Computed values

| formula | symmetry | system | functional | remark | result |
|---|---|---|---|---|---|
| unsupported 4-cation-layer Hf0.5Zr0.5O2 (100) slab cleaved from the tetragonal P42/nmc phase | - | orientation given in the axes of a 3.6 × 3.6 × 5.2 Å cell, Hf planes alternating with Zr planes, both faces clean | PBEsol on r2SCAN+rVV10 geometries | not checked against measurements | energy of the crystal that it was cut from relative to the bulk monoclinic (P21/c) phase 106.7 meV per cation |
| F interstitial at the CoSi2(111)/3C-SiC(111) coincidence interface with both sides Si-terminated | - | Γ = 1/1.10 atoms/nm², 9:13 interface supercell, twisted by 13.9°, SiC lattice strained 1.5% and 1.5% | RPBE | the same calculation in r2SCAN missed its lab check; an idealized interface, with no sites tried inside the SiC | Rice-Wang change in the work of separation per solute atom (negative if embrittling) (solute on the CoSi2 fracture surface) -1.50 eV |
| decomposition of chemisorbed or physisorbed CO2 to surface-bound CO and O on Al/Sc-terminated Al3Sc(111) | - | - | rev-vdW-DF2 | not checked against measurements | reaction energy (each species adsorbed separately) -1.36 eV |
| Si0.5Ge0.5(100)-(2×1):H (1 H per dimer atom) | - | reaction Mo(CO)6 → Mo(CO)5* + CO, 1.22 nm² surface unit cell, gas-phase pressure of 10 Pa | transition-state theory on ωB97M-V//r2SCAN+rVV10 | r2SCAN+rVV10 missed its lab check on sticking probabilities; one random arrangement of the alloy | Arrhenius activation energy of the reaction from the adsorbed state (250 °C) 1.34 eV; log10 of the rate constant of the reaction from the adsorbed state in s⁻¹ (250 °C) 0.8; log10 of the reverse rate constant in s⁻¹ (250 °C) 3.4; log10 of the reaction probability per collision (250 °C) -11.9 |
| the reaction Al(iPr-amd)Cl* → Al(iPr-amd)* + Cl* on Al/Ni-terminated NiAl(110) | - | iPr-amd: N,N'-diisopropylacetamidinate | rev-vdW-DF2 | - | Al-Cl distance in the transition state (breaking bond) 4.23 Å; magnitude of the transition state's imaginary frequency (rigid slab) 10 cm-1; net Bader charge on the adsorbate in the transition state 0.19 e; zero-point correction to the forward barrier -0.01 eV |
| TiSi2 | Fddd | Co on Si's site | optB86b-vdW on r2SCAN geometries | not checked against measurements | solution energy (against bulk Co and bulk Si) 1.41 eV |
| α-cristobalite SiO2(101) surface with 4.9 single silanol groups per nm² | - | surface O atom (bonded to H, and to C of the adsorbate; accepting an H bond from O, donating an H bond to O; 1.0 Å above the adsorbate-free surface's top heavy atom) beside reacted HCHO (turned into CH3O2 (with OH from the slab, on Si)), at a coverage of 0.61/nm² | r2SCAN ΔSCF on r2SCAN+rVV10 geometries | its lab check passed, but had no case like this; other products may be lower | core-level O 1s binding energy (from the vacuum level of the adsorbate-free surface, calibrated to one measured line) 538.72 eV; core-level O 1s binding-energy shift (relative to the substrate's own line) 0.75 eV; initial-state part of the O 1s shift (relative to the substrate's own line) 0.28 eV; final-state (screening) part of the O 1s shift (relative to the substrate's own line) 0.47 eV |
| Au2InGa2 | P63/mmc | - | RPBE + Boltzmann transport | the same calculation in r2SCAN missed its lab check | phonon-limited resistivity at 673 K (along a) 34.5 μΩ cm; phonon-limited resistivity at 673 K (along c) 63.5 μΩ cm; phonon-limited resistivity at 673 K (averaged over directions) 40.7 μΩ cm |
| Ti solute at the (11-21)[1-100] STGB in hcp Ru | - | segregant areal density 1.19 nm^-2 | r2SCAN meta-GGA | this method missed its lab check | segregation energy from its most stable site in bulk Ru (negative if bound) (most stable site) -0.43 eV |
| Ruddlesden-Popper Sr2HfO4 | - | stress-free, space group P42/ncm | DFT (PBEsol) | not checked against measurements | lowest zone-center optical phonon (28-atom cell, no LO-TO splitting) 44 cm-1; highest zone-center optical phonon (28-atom cell, no LO-TO splitting) 816 cm-1 |
| second saddle point on the path by which HF and H3O⁺ together cleave the Ge–Si bond of the SiGe model compound Ge(SiH3)(OH)2-SiH3 in water | - | 3 further explicit waters, etchant at 1 mol/L, its parts already together, associative path; at this point: Ge-Si breaks and H transfer | B3LYP-D4/C-PCM | - | Ge-Si distance (bond to the leaving group) 3.672 Å; magnitude of the imaginary frequency 32 cm-1 |
| reaction 3 RuSi(s) + Ru(acac)2(CO)2(g) → 3 SiO2(s) + 4 Ru(s) + 17/2 C(s) + 7/2 CH4(g) | - | acac: acetylacetonate | r2SCAN+rVV10//rev-vdW-DF2 | this method missed its lab check, putting depositions too far uphill | electronic reaction energy -14.94 eV; reaction free energy with each gas at 1 bar (200 °C) -15.63 eV; reaction free energy with each gas at 1 bar (300 °C) -15.73 eV; reaction free energy with each gas at 1 bar (400 °C) -15.82 eV |
| 4H-carborundum | - | Pb dopant on a C site (PbC), 2b site, 4 Si neighbours, mean distance 1.88 Å, μi = μi(elemental phase) | HSE06 hybrid DFT | not checked against measurements | formation energy with Fermi level in mid gap 9.57 eV; most stable charge with Fermi level in mid gap 0.00 e; formation energy with Fermi level at valence band top (charge +3) 7.63 eV; formation energy with Fermi level at valence band top (charge +2) 7.89 eV; formation energy with Fermi level at valence band top (charge +1) 8.50 eV; formation energy with Fermi level at valence band top (charge 0) 9.57 eV |
| rutile TiO2 with 4 Ti replaced by Al and 2 oxygen vacancies in a supercell of 8 formula units | - | lowest-energy configuration in the search, zero-stress geometry, symmetry P1, a ≤ b along the parent rutile axes | DFT (PBEsol) | the same calculation in PBEsol on the r2SCAN+rVV10 structure missed its lab check; the rutile cell is probably only metastable | optical permittivity along a 4.73; optical permittivity along b 4.71; optical permittivity along c 5.13 |
| amorphous In-Ga-Zn oxide (In:Ga:Zn = 3:2:1) | - | In atom (bonded to 5 O; 3.96 Å from the defect) at an O vacancy (charge 0; the missing O was bonded to 3 In and 1 Ga; nearest metals Ga at 1.4 Å, In at 1.8 Å, In at 2.3 Å, In at 2.9 Å and Ga at 3.7 Å) | HSE06 on r2SCAN geometries | such values missed their lab check, which had only other elements; a learned potential made the glass; the structure isn't a minimum in HSE06 | quadrupole coupling C_Q of ¹¹⁵In 231 MHz |
| ScIr3Si7 | R-3c | r2SCAN structure | HSE06 + Boltzmann transport with a constant mean free path | the same calculation in r2SCAN missed its lab check; its Fermi surface is small, so slight doping could change this greatly; the mean Hall coefficient's sign depends on the scattering that is assumed | apparent carrier density from the size of the mean Hall coefficient at 295 K 0.0354 ×10²² cm⁻³; Hall mobility at 295 K per nm of mean free path 1.19 cm²/(V s) |
| gas-phase ion-pair formation e⁻ + Si(CH2tBu)F3 → SiF3⁻ + CH2tBu⁺ (rearranged) + e⁻ | - | - | PBE0-D3(BJ)//ωB97X-D3(BJ) | not checked against measurements | thermochemical threshold energy at 0 K 8.20 eV |
| one Cu atom on free-standing graphene with a six-atom hole (one ring) whose 6 rim atoms each carry one H | - | - | r2SCAN+rVV10 | this method missed its lab check; the top is a crossing of two electronic states | energy relative to the free atom (at the transition state for passing through) 0.06 eV; energy relative to bulk Cu (at the transition state for passing through) 4.20 eV; energy relative to an adatom on the pristine sheet (at the transition state for passing through) 0.69 eV |
| aqueous complexation reaction [In(H2O)6]3+ + C7H6N2 = [In(C7H6N2)(H2O)5]3+ + H2O | - | ligand, in any protonation state: benzimidazole | LC-ωPBE-D3(BJ)/SMD//B3LYP-D4 with no outer waters | the same calculation in ωB97M-V/SMD missed its lab check; the method's mean absolute error on like measurements is 8.8 log units | log10 of the binding constant at 25 °C 6.4 |
| extra H atom at an interstitial site near the amorphous SiO2/amorphous InGaZnO4 interface | - | on the a-InGaZnO4 side, 5.3 Å from interface 1, bonds: 1 O at charge +1, 1 Ga at charge -1 | HSE06 hybrid DFT | one site in one model | net spin moment (charge state +1) 0.00 μB; length of the H atom's shortest bond, to O (charge state +1) 0.967 Å; intrinsic atomic orbital (IAO) charge of the H atom (charge state +1) 0.35 e |
| ruthenium monoaluminide | Pm-3m | randomly placed interstitial C atoms, mean over directions with stationary atoms, 2.8 defects for every 100 sites of the host lattice | r2SCAN + Kubo-Greenwood on PBEsol geometries | not checked against measurements | residual resistivity 10.3 μΩ cm; residual resistivity per defect concentration 3.6 μΩ cm per % of sites |
| gas-phase oxidative addition Ir(hfac)(CO)2 + H2 → IrH2(hfac)(CO)2 | - | hfac: hexafluoroacetylacetonate | ωB97X-D3(BJ) | - | Hirshfeld charge on the Ir in the first reactant 0.10 e; H-H distance (reacting bond in the second reactant) 0.76 Å; H-H Mayer bond order (reacting bond in the second reactant) 1.00 |
| F on O's site in amorphous InGaZnO4 (cooled at 3 K/ps) | - | mean over sites | r2SCAN meta-GGA | a learned potential made the glass; not checked against measurements; some sites trap no further electrons; some of its traps are shallow in r2SCAN, and may ionise in a larger cell | transition level below conduction band (+1/-1) -0.91 eV |
| gaseous GeMeI3 | - | name: triiodo(methyl)germane | ωB97M-V//ωB97X-D3(BJ) | - | I 5p share of the extra electron's orbital in the relaxed anion 55 %; Ge 4s share of the extra electron's orbital in the relaxed anion 25 %; Ge 4p share of the extra electron's orbital in the relaxed anion 12 %; root-mean-square radius of the extra electron's orbital in the relaxed anion 2.8 Å |
| initially bare InP(110), after adsorbing 4.1 Cl per nm² | - | 1.47 nm² cell | r2SCAN+rVV10 | a rebuilt layer, which a real surface needn't reach | mean Bader charge before the modification (surface In bonded to 1 Cl of the added atoms) 0.90 e; mean Bader charge after the modification (surface In bonded to 1 Cl of the added atoms) 1.10 e; mean length of the intact back bonds to P before the modification (surface In bonded to 1 Cl of the added atoms) 2.533 Å; mean length of the intact back bonds to P after the modification (surface In bonded to 1 Cl of the added atoms) 2.575 Å |
| vacant O site near the interface of SiO2 on both polar faces of GaN | - | SiO2/GaN interface #2 (N-polar, (000-1)), 4.1 Å on the amorphous SiO2 side, bonded to 2 Si | TASK | one site in one model; shallow levels aren't counted | stable charge with the Fermi level at the VBM of GaN 2 e; stable charge with the Fermi level at the CBM of GaN 0.00 e |
| wurtzite Al0.75Sc0.25N with Hf on 2.08% of the cation sites and C on 2.08% of the anion sites | - | zero pressure, one Al35Sc12HfCN47 SQS | r2SCAN+rVV10 | - | density 3.563 g/cm³; effective polar phonon frequency (perpendicular to c) 625 cm-1; effective polar phonon frequency (along c) 501 cm-1 |
| rutile GeO2 | P42/mnm | interstitial Al, in the lowest form on its migration path | HSE06 hybrid DFT | not checked against measurements | relaxation volume (charge +3, Fermi level at the valence band top) 16.4 Å³; relaxation volume (charge +3, Fermi level at the conduction band bottom) 41.8 Å³ |
| calcium–titanium neutral-atom pair in isolation | - | energies in the center-of-mass system, collision at zero impact parameter, lowest state found | scalar-relativistic r2SCAN | not checked against measurements; r2SCAN's free Ti atom has a configuration that isn't the lowest in CCSD(T) | distance of closest approach (at 1 eV) 1.962 Å; distance of closest approach (at 3 eV) 1.757 Å; distance of closest approach (at 10 eV) 1.493 Å; distance of closest approach (at 30 eV) 1.235 Å; distance of closest approach (at 100 eV) 0.942 Å; distance of closest approach (at 300 eV) 0.711 Å |
| α-Al2O3(0001), hydroxylated, 15.3 bridging OH groups/nm² | - | reaction O-H* + Al(OiPr)3 → O-Al(OiPr)2* + iPrOH (first ligand exchange), surface supercell of 1.37 nm² | HSE06-D3(BJ)//r2SCAN+rVV10 | r2SCAN+rVV10 missed its lab check on barriers | activation barrier (from the adsorbed state) 0.40 eV; transition-state energy (relative to the separated reactants) -2.76 eV |
| gaseous Sb(NEtMe)3 | - | - | PBE0-D3(BJ) | - | shortest Sb-N distance (centre to ligand) 2.021 Å; longest Sb-N distance (centre to ligand) 2.042 Å; intrinsic atomic orbital charge on the central Sb 1.10 e; Bader charge on the central Sb 1.61 e |
| elemental silicon-I | - | B–Fe defect pair (B_Si–Fe_i), most favourable atomic arrangement for each defect charge | HSE06 hybrid DFT | - | change in formation energy at a hydrostatic volume change of -1.5% (charge +1, Fermi level at the valence band top) -89 meV; change in formation energy at a hydrostatic volume change of +1.5% (charge +1, Fermi level at the valence band top) 85 meV; change in formation energy at -1% strain under uniaxial stress along [110] in the most favourable orientation (charge +1, Fermi level at the valence band top) 23 meV; change in formation energy at +1% strain under uniaxial stress along [110] in the most favourable orientation (charge +1, Fermi level at the valence band top) 61 meV |